Calculated properties

(0001) surface of AlN with three fluorine atoms for every four outermost aluminum atoms, C atom (in C2H6Ga; bonded to 3 H and Ga) of reacted GaMe3 (split into C2H6Ga (on Al and F) and CH3 (on Al)), adsorbed at a surface density of 1.00 × 10¹⁴ per cm²
functional: r²SCAN+rVV10
remark: the slab has an unscreened polarization field; other products may be lower
bond distance R(C–H): 1.09 Å
bond distance R(C–Ga): 1.91 Å
height relative to the topmost heavy atom of the surface before adsorption: 2.7 Å

Si0.5Ge0.5(100)-(2×1), with one Cl on each dimer atom, C atom (bonded to H and 2 C; one of 3 alike) of intact adsorbed pyridine, coverage 0.82 per nm²
functional: r²SCAN+rVV10
remark: one random arrangement of the alloy; a bond of the surface opens
bond distance R(C–H): 1.08 Å
smallest bond length d(C–C): 1.38 Å
longest C–C bond length: 1.39 Å
height relative to the topmost heavy atom of the surface before adsorption: 2.0 Å

dehydrated amorphous SiO2 surface exposing strained silicon atoms and bearing 1.4 free OH groups per square nanometer, C atom (bonded to 2 H, C and Al; one of 3 alike) of intact adsorbed AlEt3, adsorbed at a surface density of 0.69 × 10¹⁴ per cm²
functional: r²SCAN+rVV10
remark: one small patch, and a learned potential made the glass; the surface is metastable, as it has a lower form; at best metastable, as a reacted form is lower
bond distance R(C–H): 1.10 Å
bonded C–C distance: 1.54 Å
bond distance R(C–Al): 1.98 Å
height relative to the topmost heavy atom of the surface before adsorption: -0.1 Å

adsorbate-free W(110), C atom (bonded to 2 H and 2 C; C-C 1.52 Å) of intact adsorbed BuNH2, adsorbed at a surface density of 0.88 × 10¹⁴ per cm²
functional: r²SCAN+rVV10
bond distance R(C–H): 1.10 Å
height relative to the topmost heavy atom of the surface before adsorption: 3.8 Å

fluorinated monoclinic HfO2(-111), with 18.3 F per nm², C atom (bonded to 3 H and C; C-C 1.54 Å; one of 2 alike) of intact adsorbed AlEt3, coverage 0.76 per nm²
functional: r²SCAN+rVV10
remark: the surface is metastable, as it has a lower form; partly dissociated, with a bond stretched by over 18%; a bond of the surface opens
bond distance R(C–H): 1.09 Å
height relative to the topmost heavy atom of the surface before adsorption: 2.4 Å

adsorbate-free Mo(110), C atom (in C8H20N2Si; bonded to H, N and C, and to 3 Mo of the surface) of reacted SiH2(NEt2)2 (split into C8H21N2Si (on Mo) and H (on Mo)), adsorbed at a surface density of 0.65 × 10¹⁴ per cm²
functional: r²SCAN+rVV10
remark: other products may be lower
bond distance R(C–H): 1.13 Å
bond distance R(C–N): 1.48 Å
bonded C–C distance: 1.53 Å
shortest C–Mo bond length to the surface: 2.46 Å
d_max(C–Mo) to the surface: 2.57 Å
height relative to the topmost heavy atom of the surface before adsorption: 2.0 Å

hydroxylated anatase TiO2 (001) facet with 4.7 singly coordinated OH groups per nm², C atom (bonded to H and 2 C; one of 5 alike) of intact adsorbed aniline, adsorbed at a surface density of 0.78 × 10¹⁴ per cm²
functional: r²SCAN+rVV10
remark: the real surface's full reconstruction is left out
bond distance R(C–H): 1.08 Å
bonded C–C distance: 1.39 Å
height relative to the topmost heavy atom of the surface before adsorption: 1.4 Å

Ru(0001), with a quarter layer of O in hcp hollows (2×2), C atom (in C13H17HfO; bonded to 3 H and O) of reacted Hf(MeCp)2Me(OMe) (split into C13H17HfO (on O) and CH3 (on Ru)), coverage 0.57 per nm²
functional: r²SCAN+rVV10
remark: other products may be lower
bond distance R(C–H): 1.10 Å
bond distance R(C–O): 1.40 Å
height relative to the topmost heavy atom of the surface before adsorption: 2.3 Å

bare Ta(110), C atom (in CH3Al; bonded to 3 H and Al) of the adsorbed product of the step AlMe2* → AlMe* + Me* (earlier: AlMe3 monomer dissociates at its bond to Me), coverage 0.81 per nm²
functional: r²SCAN+rVV10
remark: the product may have lower forms
bond distance R(C–H): 1.09 Å
bond distance R(C–Al): 1.96 Å
height relative to the topmost heavy atom of the surface before adsorption: 4.1 Å

clean β-Si3N4(0001) surface, C atom (bonded to 3 H and Si; one of 3 alike) of intact adsorbed SiMe4, adsorbed at a surface density of 0.67 × 10¹⁴ per cm²
functional: r²SCAN+rVV10
remark: the surface is metastable, as it has a lower form; at best metastable, as a reacted form is lower
bond distance R(C–H): 1.09 Å
bond distance R(C–Si): 1.86 Å
height relative to the topmost heavy atom of the surface before adsorption: 3.4 Å

Si(100)-(2×1):H,NH2 with one of each on every dimer and all NH2 along the same edge of the row, C atom (bonded to H, O and 2 C) of intact adsorbed AlMe2(OiPr), adsorbed at a surface density of 0.85 × 10¹⁴ per cm²
functional: r²SCAN+rVV10
bond distance R(C–H): 1.10 Å
bond distance R(C–O): 1.42 Å
bonded C–C distance: 1.52 Å
height relative to the topmost heavy atom of the surface before adsorption: 2.0 Å

adsorbate-free Ir(111), C atom (in C2H6N; bonded to 3 H and N; one of 2 alike) of the adsorbed product of the step Ti(NMe2)4 → Ti(NMe2)3* + NMe2*, adsorbed at a surface density of 0.98 × 10¹⁴ per cm²
functional: r²SCAN+rVV10
remark: the product may have lower forms
bond distance R(C–H): 1.10 Å
bond distance R(C–N): 1.47 Å
height relative to the topmost heavy atom of the surface before adsorption: 2.7 Å

hydroxylated (010) surface of β-Ga2O3 with OH densities of 5.8 nm⁻² (terminal) and 5.8 nm⁻² (bridging), C atom (in CH2Ga; bonded to 2 H and Ga, and to Ga of the surface) of the adsorbed product of the step O-GaMe2* → O-Ga(CH2)* + CH4 (earlier: GaMe3 binds at O-H and loses Me as CH4), adsorbed at a surface density of 0.73 × 10¹⁴ per cm²
functional: r²SCAN+rVV10
remark: the product may have lower forms
bond distance R(C–H): 1.09 Å
bond distance R(C–Ga): 1.92 Å
d(C–Ga_surf): 2.04 Å
height relative to the topmost heavy atom of the surface before adsorption: 0.1 Å